Computed values

Within LAK on r2SCAN geometries, a Ga atom (neighbours O at 1.82, 1.83 and 1.85 Å; H at 1.62 Å; nearest metal Zn at 3.16 Å; 1.62 Å from the defect) at an O vacancy holding one H (charge -1; as H on metal; the missing O was bonded to 2 In and 1 Ga; nearest metals Ga at 1.7 Å, In at 1.9 Å, Ga at 3.3 Å, Zn at 3.6 Å and In at 3.7 Å) in InGaZnO4 in a low-density amorphous state at 4.75 g/cm³ (remark: such values missed their lab check; a learned potential made the glass; it may ionize in a larger cell; metals trap two of the electrons, and in HSE06 such forms are almost never as stable as charge +1) is found to have a gallium-71 quadrupolar coupling C_Q of 7.8 MHz and an EFG asymmetry parameter η of 0.16.